{"compound": "CoAlGe", "space_group": "P4/nmm", "method": "SOGGA11", "volume [Å³ per atom]": 15}
{"compound": "Cr2Mn3In", "space_group": "P4/mmm", "method": "MACE-MPA-0 (machine-learned potential)", "shear modulus (Hill average) [GPa]": 74.93, "Young's modulus (Hill average) [GPa]": 182.5, "elastic constant C11 [GPa]": 196.7, "elastic constant C12 [GPa]": 40.93, "elastic constant C13 [GPa]": 81.15, "elastic constant C33 [GPa]": 169.5}
{"compound": "YNi2SiGe", "space_group": "P4/nmm", "system": "1 + 1 superlattice", "method": "PBEsol", "volume [Å³ per atom]": 15}
{"compound": "A15 Nb3Al", "space_group": "Pm-3n", "method": "PBEsol", "density of states within about 0.4 eV of the Fermi level [states/eV per atom]": 1.283}
{"compound": "C3 Nb1 Ta1 Ti2", "space_group": "#11", "system": "superlattice period 2 + 2", "method": "PBEsol", "volume [Å³ per atom]": 12}
{"compound": "Ca1 Cl1 S1 Tl1", "system": "two-dimensional crystal, bilayer, 180° twist, Tl on top of S", "method": "r2SCAN+rVV10", "computed band gap [eV]": 1.2}
{"compound": "Co1 Ge1 Si1 V1", "space_group": "#25", "system": "superlattice period 1 + 1", "method": "HISS", "density of states within about 0.4 eV of the Fermi level [states/eV per atom]": 0.294}
{"compound": "ordered ZnInAsSe0.5S0.5", "space_group": "#6", "system": "superlattice period 2 + 2", "method": "HSE06", "mean distance from S to its 4 nearest neighbours [Å]": 2.500, "mean distance from Se to its 4 nearest neighbours [Å]": 2.587}
{"compound": "Mo1 Ru1 Si1", "space_group": "#187", "method": "PBEsol", "density of states within about 0.4 eV of the Fermi level [states/eV per atom]": 0.470}
{"compound": "Ta2Te2Se3S3", "space_group": "Pm", "system": "1 + 1 superlattice", "method": "PBEsol", "volume [Å³ per atom]": 23}
{"compound": "ordered ScCu2Al1.5Ga1.5", "space_group": "#191", "system": "superlattice period 1 + 1", "method": "r²SCAN", "density of states within about 0.4 eV of the Fermi level [states/eV per atom]": 0.289}
{"compound": "Pb3 S4 Sn1", "space_group": "#25", "method": "r²SCAN", "volume [Å³ per atom]": 26}
{"compound": "Fe1 K2 O6 Ru1", "space_group": "#225", "system": "superlattice period 1 + 1", "method": "BLYP+SOC", "density of states within about 0.4 eV of the Fermi level [states/eV per atom]": 0.483, "largest spin moment on one atom [μB]": 3.385, "largest orbital moment on one atom, in size [μB]": 0.041}
{"compound": "Co1 Mn3", "space_group": "#187", "method": "MACE-MPA-0 (machine-learned potential)", "energy of formation [eV per atom]": 0.0}
{"compound": "Hf4 Pd1", "space_group": "#139", "method": "PET-OMat-S (machine-learned potential)", "volume [Å³ per atom]": 21}
{"compound": "Bi2 Cd1 Zn2", "space_group": "#164", "method": "r²SCAN", "density of states within about 0.4 eV of the Fermi level [states/eV per atom]": 0.303}
{"compound": "Ba2 Ca1 In2 Sb4", "space_group": "#12", "method": "MACE-MPA-0 (machine-learned potential)", "energy of formation [eV per atom]": -0.7}
{"compound": "ZnCdAs4", "space_group": "F222", "system": "1 + 1 superlattice", "method": "HSE06", "computed band gap [eV]": 1.2}
{"compound": "Ag1 Ga1 S1 Se1", "space_group": "#25", "system": "superlattice period 3 + 3", "method": "PBEsol", "bulk modulus [GPa]": 66}
{"compound": "Hg2 S1 Se2 Zn1", "space_group": "#36", "method": "r²SCAN", "remark": "doubtful", "computed band gap [eV]": 0.2}
{"compound": "BaSrFe2Co2P4", "space_group": "C222", "system": "2 + 2 superlattice", "method": "LDA", "remark": "doubtful: it includes the strain energy of another functional's geometry", "energy of formation [eV per atom]": -1.0}
{"compound": "ordered Cs0.5Na0.5ZnP", "space_group": "#99", "method": "PET-OMat-S (machine-learned potential)", "energy of formation [eV per atom]": -0.4}
{"compound": "Lu1 S4 Ta1", "space_group": "#10", "method": "r2SCAN+D3(BJ)", "energy of formation [eV per atom]": -1.6}
{"compound": "Fe2InS2", "space_group": "I4/mmm", "method": "SCAN+rVV10", "volume [Å³ per atom]": 17}
{"compound": "Y2FeAg", "space_group": "P4/mmm", "method": "PET-OMat-S (machine-learned potential)", "elastic constant C44 [GPa]": 25.64, "Poisson's ratio (Hill average)": 0.342, "longitudinal speed of sound in a polycrystal [km/s]": 3.946, "transverse speed of sound in a polycrystal [km/s]": 1.932, "elastic Debye temperature [K]": 233.2}
{"compound": "SnSeS", "space_group": "I212121", "system": "1 + 1 superlattice", "method": "WC", "remark": "doubtful", "hole mass (harmonic mean over directions) [m_e]": 0.591}
{"compound": "Bi2 Po3", "system": "two-dimensional crystal", "method": "HSEsol", "computed band gap [eV]": 0.8}
{"compound": "Cu4 La1 Mg2 Sm1", "space_group": "#164", "system": "superlattice period 2 + 2", "method": "PBEsol", "net moment [μB per atom]": 0.8}
{"compound": "C1 Mg1 Zn1", "space_group": "#129", "system": "superlattice period 1 + 1", "method": "mBJ", "hole mass (harmonic mean over directions) [m_e]": 0.348, "median energy of the optical transitions [eV]": 5.137}
{"compound": "ordered CaCoSn0.5Si0.5", "space_group": "#11", "system": "superlattice period 2 + 2", "method": "PBEsol", "density of states within about 0.4 eV of the Fermi level [states/eV per atom]": 0.775}
{"compound": "C4 Cr1 Hf1 Ti2", "space_group": "#8", "method": "PBEsol", "mean distance from C to its 6 nearest neighbours [Å]": 2.159}
{"compound": "ordered Mg0.5Zn0.5SnSb2", "space_group": "#17", "system": "superlattice period 2 + 2", "method": "LDA", "computed band gap [eV]": 0.0}